DFT results

compound	space group	theory	result
Nb3GaGe	Pmc21, no. 26	r²SCAN	rigidity modulus 105 GPa; Young's modulus E 265 GPa
SbI3F6	C2, no. 5	optB86b-vdW	calculated density 4.06 g/cc; E_hull (compound itself excluded from the hull) 75 meV per atom